First-principles data

| Formula | Case | Theory | Remark | Solution energy relative to hexagonal La2O3, H2O and monoclinic HfO2 [eV per La] | Doping-induced change in the vacuum level difference (dopant-side surface minus opposite surface) [eV] |
|---|---|---|---|---|---|
| m-HfO2 (001) slab in vacuum (P21/c, 6 cation layers) | 2×1 cell, bare, doped with 1 La for Hf and 1 interstitial H per 53 Å² cell, dopants in the outermost cation layer | PBEsol on r²SCAN+rVV10 geometries | not checked against measurements | -2.334 | -1.06 |